Calculated properties

We ran r²SCANh on Lu4AgLi3Se8 (P-3m1) and found that its calculated band gap is 2.3 eV.